Computed values

When the reaction N2H4* → NH2NH* + H* on Rh(211) precovered with 2.8 CH2CHCH2 per nm² (1.07 nm² cell) is calculated with harmonic transition-state theory on rev-vdW-DF2 (remark: this method missed its lab check on clean surfaces' barriers), the log10 of the forward rate constant in s⁻¹ at 200 °C is 7.4, the log10 of the forward rate constant in s⁻¹ at 300 °C is 8.4 and the log10 of the forward rate constant in s⁻¹ at 400 °C is 9.1.